{"formula": "single Cu adatom on W(110) with Mo in a quarter of its top layer", "xc": "r2SCAN+rVV10", "remark": "the added element's arrangement is assumed", "shortest distance to an W atom at the transition state of the lowest-barrier hop [angstrom]": 2.47, "vertical distance above the clean surface's outermost atom at the saddle of the minimum-barrier hop [angstrom]": 2.02, "Bader charge at the transition state for the most favourable hop [e]": -0.18, "adatom spin moment magnitude (Hirshfeld) at the lowest-barrier hopping saddle point [μ_B]": 0.00}